- hexagonal ZrPtGa in P6_3/mmc: r²SCAN+SOC formation enthalpy -1.0 eV atom⁻¹
- tetragonal Pb2CdSnTe4 in P4mm, ε_biax = -1.6% in the (110) plane: PBEsol atomic volume 30 Å3/atom
- rhombohedral Ti2NbV3N6 in R3: PBEsol min. optical phonon freq. at Γ (imag. as negative) 193.2 cm-1, basal-plane resistivity due to electron-phonon scattering at 300 K 31.00 micro-ohm cm, phonon-induced electrical resistivity in the c direction at 300 K 38.18 micro-ohm cm, total EPC strength λ 0.354, mean free path le of conduction electrons at 300 K 4.323 nm
- rhombohedral ordered Ga0.8Al0.2Sb0.4As0.6 in R3m: r2SCAN mass density 5.083 g/cm³, mean nearest-neighbour distance 2.496 Å, unit-cell parameter a 4.150 Å, unit-cell parameter c 50.86 Å, Sb-site bond length averaged over the 4 nearest neighbours 2.605 Å
- tetragonal YIrSi3 in I4mm: PBEsol formation enthalpy -0.9 eV atom⁻¹
- monoclinic ordered Mg0.5Cd0.5Se in Cm: optB88-vdW (remark: doubtful: it includes the strain energy of another functional's geometry) formation enthalpy -1.0 eV atom⁻¹
- Sr2CAs2BrI in Cm: HSE06 calculated lowest direct bandgap 1.862 eV
- monoclinic Ni3Cu2Pt in C2/m: AM05 (remark: doubtful: it includes the strain energy of another functional's geometry) formation enthalpy 0.0 eV atom⁻¹